Computed values

Calculations on HfMoTiN3 in P-3m1, trigonal with r²SCAN yield a formation energy per atom of -1.33 eV atom⁻¹.
Calculations on Cs2SrMgI2Br4 in I4/mmm, tetragonal (in the Cs2CaMgI2Br4 lattice) with PBEsol yield a calculated direct band gap of 3.933 eV.